Simulation summary

r2SCAN with HSE06 band edges gives the Zn interstitial in luzonite Ga0.75Al0.25As [#215] (alloy with ordered site occupancies) (remark: a lower state may be missing) a ZPL (h⁺ capture at q = +1) of 0.92 eV, a relaxation energy E_rel (hole capture, initial charge +1) of 0.11 eV and a PL band width W(300 K) for hole capture by the +1 state of 0.18 eV. HSE06 predicts that a substitutional Fe impurity at the Hf site in ordered Hf0.5Zr0.5O2 [#2] (alloy with ordered site occupancies) (remark: this method missed its lab check on levels) has a ZPL (h⁺ capture at q = -2) of 3.44 eV, a relaxation energy E_rel (hole capture, initial charge -2) of 0.92 eV, an average phonon energy ⟨ħω⟩ for hole trapping at a defect of charge -2 of 72 meV, a Huang–Rhys factor (lower bound) for hole capture in the -2 charge state of 12.8, a ΔEb (classical, nonradiative hole capture, q = -2) of 1.72 eV and an emission peak energy for radiative hole capture in charge state -2 of 2.52 eV. r2SCAN+rVV10 with HSE06 band edges predicts that a substitutional vanadium impurity at the Mg site in ordered Mg0.75Cd0.25Te [#215] (alloy with ordered site occupancies) (remark: this method missed its lab check on levels) has a ZPL position for electron capture by a center of charge +1 of 1.50 eV, a reorganisation energy λ for electron capture by a centre of charge +1 of 0.31 eV, a mean energy of the phonons coupled to electron capture by a center of charge +1 of 21 meV, a lower bound on the HR factor for electron capture at charge +1 of 14.8, a classical activation energy for non-radiative electron capture by a centre of charge +1 of 1.14 eV and an emission FWHM at 300 K for electron capture in charge state +1 of 0.31 eV. r2SCAN with HSE06 band edges gives interstitial Fe in HfO2 [Pca21] (remark: a lower state may be missing) a ZPL position for electron capture by a center of charge +3 of 3.91 eV, a reorganisation energy λ for electron capture by a centre of charge +3 of 0.90 eV, a mean energy of the phonons coupled to electron capture by a center of charge +3 of 68 meV, a lower bound on the HR factor for electron capture at charge +3 of 13.2, a classical activation energy for non-radiative electron capture by a centre of charge +3 of 2.53 eV and an emission FWHM at 300 K for electron capture in charge state +3 of 0.63 eV. DD-RSH-CAM predicts that a substitutional Ag impurity at the Ti site in cubic perovskite SrTiO3 has a ZPL position for electron capture by a center of charge -1 of 2.50 eV, a reorganisation energy λ for electron capture by a centre of charge -1 of 1.15 eV, a mean energy of the phonons coupled to electron capture by a center of charge -1 of 89 meV, a lower bound on the HR factor for electron capture at charge -1 of 12.9, a classical activation energy for non-radiative electron capture by a centre of charge -1 of 0.40 eV and a peak emission energy Eem for electron capture at charge -1 (if radiative) of 1.35 eV. HSE06 predicts that a substitutional P impurity at the Ga site in ordered Ga0.5Al0.5Sb [#115] (alloy with ordered site occupancies) has a ZPL (h⁺ capture at q = 0) of 0.60 eV, a relaxation energy E_rel (hole capture, initial charge 0) of 0.10 eV, an average phonon energy ⟨ħω⟩ for hole trapping at a defect of charge 0 of 26 meV, a Huang–Rhys factor (lower bound) for hole capture in the 0 charge state of 3.8, a ΔEb (classical, nonradiative hole capture, q = 0) of 0.67 eV and an emission peak energy for radiative hole capture in charge state 0 of 0.51 eV. HSE06 predicts that a substitutional Rh impurity at the Zn site in zinc-blende ZnS has a ZPL (h⁺ capture at q = -1) of 2.34 eV, a relaxation energy E_rel (hole capture, initial charge -1) of 0.44 eV, an average phonon energy ⟨ħω⟩ for hole trapping at a defect of charge -1 of 23 meV, a Huang–Rhys factor (lower bound) for hole capture in the -1 charge state of 19.0, a ΔEb (classical, nonradiative hole capture, q = -1) of 2.06 eV and an emission peak energy for radiative hole capture in charge state -1 of 1.90 eV. r2SCAN with HSE06 band edges predicts that a substitutional Rh impurity at the Li site in LiNbO3-type LiTaO3 has a ZPL (h⁺ capture at q = 0) of 3.73 eV, a relaxation energy E_rel (hole capture, initial charge 0) of 1.26 eV, an average phonon energy ⟨ħω⟩ for hole trapping at a defect of charge 0 of 56 meV, a Huang–Rhys factor (lower bound) for hole capture in the 0 charge state of 22.4, a ΔEb (classical, nonradiative hole capture, q = 0) of 1.21 eV and a PL band width W(300 K) for hole capture by the 0 state of 0.70 eV. DD-RSH-CAM gives Be on Hf's site in HfSiO4 [I41/amd] (remark: a charge may not be stable) a ZPL position for electron capture by a center of charge -1 of 6.16 eV, a reorganisation energy λ for electron capture by a centre of charge -1 of 1.63 eV, a mean energy of the phonons coupled to electron capture by a center of charge -1 of 85 meV, a lower bound on the HR factor for electron capture at charge -1 of 19.3, a classical activation energy for non-radiative electron capture by a centre of charge -1 of 3.15 eV and a peak emission energy Eem for electron capture at charge -1 (if radiative) of 4.53 eV.